{"compound": "trigonal Ge3Si4Sn5", "space_group": "P3m1", "system": "As replacing Ge (next to 3 Ge and 1 Sn), 1 in every 9 substituted", "method": "SevenNet-0 (machine-learned potential)", "substitution energy [eV]": 0.06}
{"compound": "triclinic ordered In0.5Ga0.5P", "space_group": "P1", "system": "Ru replacing Ga (site 1 of 2), 1 in every 8 substituted", "method": "SevenNet-0+D3(BJ) (machine-learned potential)", "substitution energy [eV]": 0.43}
{"compound": "B1 aluminum nitride", "system": "Mo replacing Al, 1 in every 27 substituted", "method": "WC", "remark": "doubtful: it includes the strain energy of another functional's geometry", "substitution energy [eV]": 4.32}
{"compound": "SrMg2InSn", "space_group": "I4mm", "system": "Na substituting for Sr, 1 in 9", "method": "GGA-PBEsol", "substitution energy [eV]": 1.38}
{"compound": "cubic cadmium selenide (CdSe)", "space_group": "Fm-3m", "system": "Y replacing Cd, 1 in every 16 substituted", "method": "BEEF-vdW", "remark": "doubtful: it includes the strain energy of another functional's geometry", "substitution energy [eV]": -3.80}
{"compound": "triclinic I4O3W2", "space_group": "P-1", "system": "Se replacing I (site 3 of 3), 1 in every 16 substituted", "method": "AM05", "remark": "doubtful: it includes the strain energy of another functional's geometry", "substitution energy [eV]": 0.57}
{"compound": "rhombohedral Sc2ZnAl3 intermetallic", "space_group": "R-3m", "system": "Lu replacing Sc, 1 in every 8 substituted", "method": "GGA-PBEsol", "substitution energy [eV]": 0.07}
{"compound": "rhombohedral tantalum niobium vanadium carbide TaNbVC2", "space_group": "R3m", "system": "P replacing C (next to 3 Ta and 3 V), 1 in every 14 substituted", "method": "GGA-PBEsol", "substitution energy [eV]": 1.53}